{"formula": "NaCl-type ScAs", "case": "(001) surface plane, slab thickness = 10.8 Å", "xc": "r²SCAN", "density of states within about 0.2 eV of the Fermi level [states/eV per atom]": 0.079}
{"formula": "Mg2Pd3Sn", "sg": "P-3m1", "case": "(10-10) surface, 15.6 Å film", "xc": "HSE06", "density of states within about 0.2 eV of the Fermi level [states/eV per atom]": 0.311}
{"formula": "TaNb₃O₈", "sg": "Immm, orthorhombic", "case": "(001) surface plane, slab thickness = 7.0 Å", "xc": "PBEsol", "density of states within about 0.2 eV of the Fermi level [states/eV per atom]": 0.575}
{"formula": "SrPd2InSn", "case": "(100) film, about 9 Å thick (on the ordered crystal's own axes), with Pb for the outermost Sn", "xc": "HSEsol", "density of states within about 0.2 eV of the Fermi level [states/eV per atom]": 0.484}
{"formula": "LuCuIn", "sg": "P6̄2m, hexagonal", "xc": "r2SCAN+D3(BJ)-ATM", "remark": "doubtful", "density of states within about 0.2 eV of the Fermi level [states/eV per atom]": 0.362}
{"formula": "BaPt₂Ga₂", "sg": "P4/nmm, tetragonal", "case": "(100) surface plane, slab thickness = 8.9 Å", "xc": "r²SCAN", "density of states within about 0.2 eV of the Fermi level [states/eV per atom]": 0.431}
{"formula": "CaY₂Zn₂", "case": "(100) film, around 12 Å in thickness, indices relative to the ordered structure's axes, outermost Y exchanged for Sc", "xc": "PBEsol", "density of states within about 0.2 eV of the Fermi level [states/eV per atom]": 1.144}
{"formula": "Ti₃Ni₅", "sg": "P4/mmm, tetragonal", "case": "(110) surface plane, slab thickness = 8.7 Å", "xc": "WC", "density of states within about 0.2 eV of the Fermi level [states/eV per atom]": 0.812}
{"formula": "CaZn", "sg": "Pm3̄m, cubic", "case": "(110) surface plane, slab thickness = 20.4 Å", "xc": "HSE06", "density of states within about 0.2 eV of the Fermi level [states/eV per atom]": 0.569}
{"formula": "Ca₂AgGaN", "sg": "P2₁/m, monoclinic", "case": "(001) surface plane, slab thickness = 14.7 Å", "xc": "HSE12s", "density of states within about 0.2 eV of the Fermi level [states/eV per atom]": 0.286}
{"formula": "TaPd", "sg": "P4/mmm", "xc": "WC", "density of states within about 0.2 eV of the Fermi level [states/eV per atom]": 0.759, "mean Fermi velocity [10⁵ m/s]": 5.319, "shear modulus (Hill average) [GPa]": 78.50, "Young's modulus (Hill average) [GPa]": 211.5, "elastic constant C11 [GPa]": 408.6, "elastic constant C12 [GPa]": 112.4}
{"formula": "Sc₄SiSe₃", "sg": "I4/mmm, tetragonal", "case": "(100) surface plane, slab thickness = 13.5 Å", "xc": "LDA", "density of states within about 0.2 eV of the Fermi level [states/eV per atom]": 0.476}